DFT results

Ga₂Cu₃Au₃ (Pmmm); HSE (remark: doubtful: it relaxed to a cell whose proportions differ from the given one's by over 8%); DOS near E_F (about ±0.2 eV) 0.221 states/eV per atom
hexagonal zirconium monoxide, (0001) plane strained biaxially by +1.5%; LDA; DOS near E_F (about ±0.2 eV) 0.077 states/eV per atom
CuCo2Sn2 (Pmma), -0.8% biaxial strain in the (100) plane; optB88-vdW; DOS near E_F (about ±0.2 eV) 0.671 states/eV per atom; spin polarisation near the Fermi level -16.94 %; highest spin moment of any atom 0.326 μB
IrMn₄Ta₅ (P4/mmm); r²SCAN (remark: doubtful: two programs disagree under PBEsol); DOS near E_F (about ±0.2 eV) 0.581 states/eV per atom
LaMg₂As₂ (P3̄m1); r²SCAN; DOS near E_F (about ±0.2 eV) 0.358 states/eV per atom
Nb3Ru4Pt (I4/mmm); r²SCAN; DOS near E_F (about ±0.2 eV) 0.621 states/eV per atom
Sc₂N₃ (P3̄m1); r2SCAN+SOC; DOS near E_F (about ±0.2 eV) 0.859 states/eV per atom
Zn₆CuRuSr₂ (C2/m), (001) plane strained biaxially by +3%; WC; DOS near E_F (about ±0.2 eV) 0.439 states/eV per atom